{"compound": "Cd2AsBr", "space_group": "R3m", "method": "r2SCAN", "remark": "doubtful: it includes the strain energy of another functional's geometry", "formation energy [eV/atom]": -0.47}
{"compound": "AuBaTeF", "space_group": "P4/nmm", "method": "LDA", "formation energy [eV/atom]": -2.00}